DFT results

- the reactant complex of the gas-phase protolysis Ti(OH)I3 + H2O → Ti(OH)2I2 + HI, singlet: ωB97X-D3(BJ) total Hirshfeld charge on the first reactant's atoms -0.17 e
- pre-reaction complex of the gas-phase oxidative addition RhCl3 + HBr → RhHBrCl3, spin-zero state: ωB97X-D3(BJ) total Hirshfeld charge on the first reactant's atoms -0.21 e